| formula | symmetry | method | mean plasma frequency [eV] |
|---|---|---|---|
| Pt2Te | Cmcm | r2SCAN+D4, from the Fermi surface | 3.57 |